DFT results

| compound | space group | system | method | remark | result |
|---|---|---|---|---|---|
| sapphire (Al2O3) | - | (F_O–Hf_Al) defect complex, charge +1, spin 1/2, about C1 symmetry, nucleus: O with 4 Al at 1.83 to 2.01 Å, 3.48 Å from the atom with the most spin | r2SCAN on HSE06 geometries | - | ¹⁷O NQCC 2.01 MHz; integrated spin magnetization in the atom's Voronoi volume 0.017 electrons |
| rutile GeO2 | - | Cd_Ge, charge -1, spin 1/2, about D2h symmetry, nucleus: O with 2 Ge at 1.83 to 1.85 Å and 1 Cd at 2.07 Å, 2.07 Å from the atom with the most spin, mean of 4 alike | r2SCAN on HSE06 geometries | - | ¹⁷O NQCC 8.12 MHz; integrated spin magnetization in the atom's Voronoi volume 0.167 electrons |
| HfSiO4 | I41/amd | F on O's site next to a vacancy of O, charge 0, spin 1/2, about Cs symmetry, nucleus: O with 1 Si at 1.63 Å and 2 Hf at 2.13 to 2.24 Å, 2.97 Å from the atom with the most spin | r2SCAN on HSE06 geometries | this charge is never the stable one; the sign means little, as η is near 1 | ¹⁷O NQCC -2.73 MHz |
| ZnGaInO4 | P2/m | (N_O–N_O) defect complex, Ga and Zn ordered in rows, charge +1, spin 1/2, on the O site with 2 Ga and 2 Zn at a mean 1.99 Å and the O site with 2 Ga and 2 Zn at a mean 1.99 Å, about C2h symmetry, nucleus: O with 2 Ga at 1.88 to 2.16 Å and 2 Zn at 1.97 to 1.99 Å, 3.32 Å from the atom with the most spin, mean of 4 alike | PBEsol on HSE06 geometries | the sign means little, as η is near 1 | ¹⁷O NQCC 2.47 MHz |